DFT results

interstitial H in amorphous In-Ga-Zn oxide (In:Ga:Zn = 3:2:1) (mean over sites) was studied in HSE06 (relaxed in HSE06) (remark: a learned potential made the glass; not checked against measurements; the RPA puts such levels lower in energy; some of its traps are shallow in r2SCAN, and may ionise in a larger cell), where its (+/-) thermodynamic transition level below the conduction band edge equals -0.74 eV and its position of the +1/-1 charge-state transition below the conduction band bottom, once each charge state has taken any downhill hop equals -0.74 eV. O at an interstitial site in amorphous Ga-Zn oxide (Ga:Zn = 5:1 at. ratio) (at a site where it rests at charge 0 as a peroxide ion, with O bonded to Zn at 2.05 Å, Ga at 2.11 Å, Ga at 2.34 Å, and O bonded to Ga at 1.83 Å) was studied in DD-PBE0 (remark: a learned potential made the glass; not checked against measurements, and a related check on crystals missed; a single hole may be bound too weakly; one site in one model), where its (0/-) thermodynamic transition level below the conduction band edge equals 1.85 eV, its (-/2-) thermodynamic transition level below the conduction band edge equals 2.46 eV, its (0/-) thermodynamic transition level above the valence band edge equals 2.96 eV and its (-/2-) thermodynamic transition level above the valence band edge equals 2.35 eV. V_O–H complex with a single H in low-density a-InGaZnO4 (density 5.53 g/cm³) (3 sites averaged, local shell Ga1Zn2) was studied in HSE06 (remark: a learned potential made the glass; not checked against measurements; the RPA puts such levels lower in energy; some of its traps are shallow in r2SCAN, and may ionise in a larger cell), where its (+/-) thermodynamic transition level below the conduction band edge equals -0.86 eV and its position of the +1/-1 charge-state transition below the conduction band bottom, once each charge state has taken any downhill hop equals -0.88 eV. Within HSE06 (relaxed in HSE06), the O-site N dopant in a-In2O3 (O site, d(O–In) = 2.15, 2.17, 2.20, 2.33 Å in the pristine structure) (remark: a learned potential made the glass; not checked against measurements, and a related check on crystals missed; the RPA puts such levels lower in energy; one site in one model) is found to have a (+/-) thermodynamic transition level below the conduction band edge of 0.60 eV. Within DD-PBE0, self-trapped holes (peroxide, charge state +2) in amorphous In-Ga-O (In:Ga = 1:2) (in a few-Å radius around an O site at the VB edge, original nearest neighbors In 2.02 Å, In 2.08 Å, In 2.12 Å) (remark: a learned potential made the glass; not checked against measurements, and a related check on crystals missed; one site in one model) is found to have a (2+/0) thermodynamic transition level below the conduction band edge of 2.37 eV and a (2+/0) thermodynamic transition level above the valence band edge of 1.63 eV. O at an interstitial site in amorphous In-Zn oxide (In:Zn = 1:3 at. ratio) (at a site where it rests at charge 0 as a peroxide ion, with O bonded to Zn at 1.98 Å, In at 2.13 Å, and O bonded to Zn at 1.95 Å, Zn at 2.16 Å, Zn at 2.19 Å) was studied in DD-PBE0 (remark: a learned potential made the glass; not checked against measurements, and a related check on crystals missed; one site in one model), where its (0/2-) thermodynamic transition level below the conduction band edge equals 1.08 eV and its (0/2-) thermodynamic transition level above the valence band edge equals 1.71 eV. Within DD-PBE0, N_O in amorphous In-Ga oxide (In:Ga = 3:1) (O site, original bond lengths 1.97 Å (Ga) and 2.12, 2.19, 2.32 Å (In)) (remark: a learned potential made the glass; not checked against measurements, and a related check on crystals missed; a single hole may be bound too weakly; one site in one model) is found to have a (+/0) thermodynamic transition level below the conduction band edge of 0.68 eV, a (0/-) thermodynamic transition level below the conduction band edge of 0.60 eV, a (+/0) thermodynamic transition level above the valence band edge of 2.42 eV and a (0/-) thermodynamic transition level above the valence band edge of 2.50 eV. substitutional N at the O site in a-InGaZnO with In:Ga:Zn = 2:1:3 (O site, originally CN = 3 with r(O–Zn) = 1.88, 1.92 Å and r(O–In) = 2.04 Å) was studied in HISS (remark: a learned potential made the glass; not checked against measurements, and a related check on crystals missed; a single hole may be bound too weakly; one site in one model), where its (0/-) thermodynamic transition level below the conduction band edge equals 0.38 eV and its (0/-) thermodynamic transition level above the valence band edge equals 2.82 eV.